Computed values

tetragonal Hf2WGa2 (space group P4/mbm, No. 127), neutral antisite W on the Hf sublattice, 30-site supercell / GGA-PBEsol / N(E) within ~0.4 eV of EF 0.497 states/eV per atom